DFT results

Crystal, Space group, Functional, Result
Ca3Lu4O9, No. 146, HSE, calculated minimum direct band gap 5.42 eV
niobium tetratelluride(100) slab, No. 124, r2SCAN+rVV10, work function φ 4.86 eV